Simulation summary

crystal; method; remark; result
amorphous Si69Zr24B7 oxynitride with 30% N; r²SCAN with HSE06's shift; a learned potential made the glass; "calculated Tauc-plot optical bandgap 3.99 eV; real part of the refractive index at 633 nm 1.815"
amorphous Ge20Te30S25Se25; r²SCAN with HSE06's shift; "a learned potential made the glass; this method failed a lab check: Tauc gap, between like materials"; calculated Tauc-plot optical bandgap 1.12 eV